Simulation summary

- LuTlS₂ (No. 166), cell parameters taken from LuTlSe₂: PBE0@PBE theoretical lowest direct band-gap energy E_dir 3.740 eV
- ordered Ba₀.₅Sr₀.₅As (No. 187): PBEsol lowest zone-centre optic mode frequency (negative when imaginary) 93.55 cm-1